Simulation summary

[r²SCAN] FeRh₄Pt₅ [Pmmm]: DOS at E_F with SOC = 1.48 per eV per atom, cohesion energy calculated with SO coupling = 5.23 eV atom⁻¹
[r²SCAN+rVV10] Pt₂SbS₆ [C2/m]: DOS at E_F with SOC = 0.29 per eV per atom
[r²SCAN] Zr₆VBi₂ [P6̄2m]: DOS at E_F with SOC = 0.71 per eV per atom
[r²SCAN] Th3HgC [Pm-3m]: DOS at E_F with SOC = 0.66 per eV per atom
[r²SCAN+rVV10] Zn2AlTe4 [P-42m]: DOS at E_F with SOC = 0.64 per eV per atom
[r²SCAN] HfNi₃Zn₉ [C2/m]: DOS at E_F with SOC = 0.35 per eV per atom, cohesion energy calculated with SO coupling = 2.76 eV atom⁻¹
[r²SCAN] TiRhIrGa [I4̄m2]: DOS at E_F with SOC = 0.26 per eV per atom
[r²SCAN] SrMgAgSn₂ [I4̄m2]: DOS at E_F with SOC = 0.22 per eV per atom
[r²SCAN] La₆AuZn₂ [Fmmm]: DOS at E_F with SOC = 0.80 per eV per atom
[r²SCAN] PtVS₂ [R3̄m]: DOS at E_F with SOC = 0.33 per eV per atom, cohesion energy calculated with SO coupling = 4.65 eV atom⁻¹
[r²SCAN] ordered Ba₀.₂₅Sr₀.₇₅Pt₂ [R3m]: DOS at E_F with SOC = 0.60 per eV per atom
[r²SCAN] Hf₂Rh₆B [Fm3̄m]: DOS at E_F with SOC = 0.61 per eV per atom, cohesion energy calculated with SO coupling = 6.44 eV atom⁻¹
[r²SCAN] ScZnSn2 [P4/mmm]: DOS at E_F with SOC = 0.44 per eV per atom
[r²SCAN+U+rVV10] Tl₂AgCuBr₅ [Cmc2₁]: DOS at E_F with SOC = 0.55 per eV per atom
[r²SCAN] Cr₂RhIr₅ [Amm2]: DOS at E_F with SOC = 0.80 per eV per atom, cohesion energy calculated with SO coupling = 5.72 eV atom⁻¹
[r²SCAN] Zr₄Ta₂Ge₃C₃ [C2/c]: DOS at E_F with SOC = 0.39 per eV per atom
[r²SCAN] ordered Hf₀.₅Zr₀.₅Si [Pmc2₁]: DOS at E_F with SOC = 0.20 per eV per atom, cohesion energy calculated with SO coupling = 6.14 eV atom⁻¹
[r²SCAN] Pd₆In₂Sb [P6̄2m]: DOS at E_F with SOC = 0.35 per eV per atom
[r²SCAN] Sc3Hf3FeTe2 [Amm2]: DOS at E_F with SOC = 0.74 per eV per atom
[r²SCAN] V₅W₅Cr₂ [C2/m]: DOS at E_F with SOC = 0.64 per eV per atom, cohesion energy calculated with SO coupling = 5.67 eV atom⁻¹
[r²SCAN] SrLaSn₆ [R3̄m]: DOS at E_F with SOC = 0.52 per eV per atom
[r²SCAN] Cu3Au-type Ni₃Pt: DOS at E_F with SOC = 1.29 per eV per atom, cohesion energy calculated with SO coupling = 4.80 eV atom⁻¹
[r²SCAN] Ca₃IrZn₃ [C2/m]: DOS at E_F with SOC = 0.54 per eV per atom, cohesion energy calculated with SO coupling = 2.78 eV atom⁻¹
[r²SCAN] Y₈CoIr₂ [C2/m]: DOS at E_F with SOC = 0.86 per eV per atom, cohesion energy calculated with SO coupling = 4.91 eV atom⁻¹